InGaZnO₄ (amorphous, low density, 5.24 g/cm³), O atom (bonded to 1 In, 1 Ga and 1 Zn; 2.78 Å from the defect) at an O vacancy holding two H (charge +2; as one H on metal and a hydroxyl; the missing O was bonded to 2 Ga and 2 Zn; nearest metals Ga at 1.8 Å, Ga at 1.9 Å, Zn at 2.6 Å, Zn at 3.4 Å and Zn at 3.6 Å) by r2SCAN (remark: such values missed their lab check; a learned potential made the glass; includes a lasting rearrangement of the glass) → quadrupole coupling C_Q of ¹⁷O -5.36 MHz, field-gradient asymmetry η 0.84